{"formula": "Cd2 Mg1 S4 Zn1", "sg": "R3m, #160", "xc": "DFT-PBEsol", "harmonic average of the effective mass of holes over crystal directions [m0]": 0.394, "G_VRH [GPa]": 19.89, "E_Hill [GPa]": 54.01, "single-crystal elastic constant C11 [GPa]": 94.34, "single-crystal elastic constant C12 [GPa]": 48.08}
{"formula": "O6 Si1 Sn1 Zn2", "sg": "R3, #146", "case": "+2% biaxial strain in the (0001) plane", "xc": "optB88-vdW", "harmonic average of the effective mass of holes over crystal directions [m0]": 2.829}
{"formula": "Ca1 Ge1 O6 Ti2", "sg": "Fm-3m, #225", "xc": "DFT (LDA)", "remark": "doubtful", "harmonic average of the effective mass of holes over crystal directions [m0]": 1.262}
{"formula": "KPb2PCl2", "sg": "P-6m2", "xc": "PBE+D3(BJ)", "harmonic average of the effective mass of holes over crystal directions [m0]": 0.627, "G_VRH [GPa]": 15.20, "E_Hill [GPa]": 39.70, "single-crystal elastic constant C11 [GPa]": 47.48, "single-crystal elastic constant C12 [GPa]": 27.40}
{"formula": "PbGeSSe", "sg": "Pmn21", "case": "+4.5% shear strain between [001] and [100]", "xc": "RPBE", "harmonic average of the effective mass of holes over crystal directions [m0]": 0.464}
{"formula": "Al6 N8 Si1 Zn1", "sg": "Pm, #6", "xc": "DFT-r2SCAN", "harmonic average of the effective mass of holes over crystal directions [m0]": 1.230}
{"formula": "CrOBr", "case": "sheet, +3% biaxial strain in its plane", "xc": "PBE+U", "harmonic average of the effective mass of holes over crystal directions [m0]": 0.937, "largest atomic spin magnetic moment [μ_B]": 3.055, "energy relative to the unstrained structure [meV atom⁻¹]": 19.03, "mean in-plane 2D stress (positive = tensile) [N/m]": 4.377}
{"formula": "Al1 Ga1 In2 O6", "sg": "R3, #146", "xc": "DFT-r2SCAN", "harmonic average of the effective mass of holes over crystal directions [m0]": 1.956}
{"formula": "Bi1 S3 Sb1", "sg": "C2, #5", "case": "+3.6% biaxial strain in the (100) plane, other dimensions held", "xc": "DFT-PBE", "harmonic average of the effective mass of holes over crystal directions [m0]": 1.224, "energy relative to the unstrained structure [meV atom⁻¹]": 7.414, "mean biaxial stress (tension positive) [GPa]": 1.173}
{"formula": "beta-bismuth(I) iodide", "sg": "C2/m, #12", "case": "+1% uniaxial strain along [100]", "xc": "DFT (LDA)", "harmonic average of the effective mass of holes over crystal directions [m0]": 0.727}
{"formula": "Se9 Ta2 Te2", "sg": "Fdd2, #43", "xc": "DFT-PBE", "harmonic average of the effective mass of holes over crystal directions [m0]": 0.799}
{"formula": "Al1 Ga1 In2 P4", "sg": "R3m, #160", "xc": "DFT-PBEsol", "harmonic average of the effective mass of holes over crystal directions [m0]": 0.215}
{"formula": "Cd4 Hg1 Mg3 Se8", "sg": "Pm, #6", "case": "+2% biaxial strain in the (010) plane", "xc": "revPBE+D3", "harmonic average of the effective mass of holes over crystal directions [m0]": 0.330, "energy relative to the unstrained structure [meV atom⁻¹]": 3.517, "mean biaxial stress (tension positive) [GPa]": 1.085}
{"formula": "cubic perovskite lead hafnium oxide", "xc": "r2SCAN+rVV10", "harmonic average of the effective mass of holes over crystal directions [m0]": 0.499}
{"formula": "ordered CaBr1.5Cl0.5", "sg": "Pm, #6", "case": "+2.4% uniaxial strain along [001], other dimensions held", "xc": "DFT-r2SCAN", "harmonic average of the effective mass of holes over crystal directions [m0]": 1.695, "energy relative to the unstrained structure [meV atom⁻¹]": 1.705, "uniaxial normal stress (compression negative) [GPa]": 0.846}
{"formula": "In1 N6 Sc2 Y3", "sg": "P3m1, #156", "xc": "DFT-r2SCAN", "harmonic average of the effective mass of holes over crystal directions [m0]": 0.621}
{"formula": "CdZn3S2Te2", "sg": "Cmm2", "case": "+1% uniaxial strain along [001]", "xc": "DFT-PBEsol", "harmonic average of the effective mass of holes over crystal directions [m0]": 0.212, "energy relative to the unstrained structure [meV atom⁻¹]": 0.255, "uniaxial normal stress (compression negative) [GPa]": 0.474}
{"formula": "lithium metaaluminate (LiAlO2)", "sg": "P41212, #92", "case": "+1.6% biaxial strain in the (001) plane", "xc": "DFT-r2SCAN", "harmonic average of the effective mass of holes over crystal directions [m0]": 2.616}
{"formula": "C2 Si1 Zr1", "sg": "R3m, #160", "case": "+1.6% uniaxial strain along [0001]", "xc": "DFT-PBE", "harmonic average of the effective mass of holes over crystal directions [m0]": 0.769, "energy relative to the unstrained structure [meV atom⁻¹]": 3.238, "uniaxial normal stress (compression negative) [GPa]": 4.836}
{"formula": "O6 Si2 Ti1", "sg": "C2, #5", "xc": "DFT-PBEsol", "harmonic average of the effective mass of holes over crystal directions [m0]": 2.721}
{"formula": "cubic K2TeCl6", "sg": "Fm-3m", "case": "at 4 GPa", "xc": "DFT-r2SCAN", "harmonic average of the effective mass of holes over crystal directions [m0]": 1.356}
{"formula": "Ga6PAs5", "sg": "Cm", "case": "-1.5% biaxial strain in the (001) plane", "xc": "DFT-PBE", "harmonic average of the effective mass of holes over crystal directions [m0]": 0.083, "energy relative to the unstrained structure [meV atom⁻¹]": 5.375, "mean biaxial stress (tension positive) [GPa]": -2.411}
{"formula": "Ga4 S1 Se2 Te1", "sg": "Cm, #8", "case": "+2.4% biaxial strain in the (001) plane, other dimensions held", "xc": "DFT-PBEsol", "harmonic average of the effective mass of holes over crystal directions [m0]": 0.323}
{"formula": "Cs2PbSnI6", "sg": "P4/mmm", "xc": "r2SCAN+rVV10", "harmonic average of the effective mass of holes over crystal directions [m0]": 0.074}